First-principles data

When a (111)-oriented surface of Ti-Ag compound TiAg3 [Pm-3m] (film 9.4 angstroms in thickness) is calculated with LDA, the net magnetic moment is 0.5 μB/atom.
We ran PBEsol on a (010)-oriented surface of magnesium tin oxide (MgSnO2) [P2_1/m] (film 7.0 angstroms in thickness) and found that its mean distance to the nearest neighbour is 2.023 Å, its distance between the film's outermost nuclei is 5.300 Å and its shortest distance between two atoms is 1.966 Å.
We ran PBEsol on Hg substituting for Bi (site 2 of 2) in nickel bismuth titanium sulfide (NiBi2TiS6) [R3] (1 out of 8) (remark: not the ground state) and found that its lattice constant a is 6.529 Å, its lattice constant c is 16.19 Å, its mean distance from the doped site to its 6 nearest neighbours is 2.878 Å and its change in volume per atom is -2.052 %.
We ran LDA on a freestanding sheet of ordered In0.5Ga0.5S [R3m] (layer count 1) and found that its calculated smallest direct gap is 2.145 eV.
We ran PBE on a (001)-oriented surface of B20 manganese monosilicide [P2_13] (film 4.5 angstroms in thickness) and found that its mean distance to the nearest neighbour is 2.359 Å, its distance between the film's outermost nuclei is 3.051 Å and its shortest distance between two atoms is 2.331 Å.
When Cd2HgS2Se [P3m1] is calculated with Stillinger-Weber (force field) (remark: without LO-TO splitting), the highest zone-center phonon frequency is 359 cm-1.
We ran MACE-MPA-0 (machine-learned potential) on titanium cobalt nickel silicide (Ti2CoNiSi2) [P2_1/m] and found that its formation energy is -0.8 eV/atom.
When SrPbS2O6 [Pm] is calculated with PBE, the longitudinal speed of sound in a polycrystal is 4.058 km/s, the transverse speed of sound in a polycrystal is 2.156 km/s and the elastic Debye temperature is 290.3 K.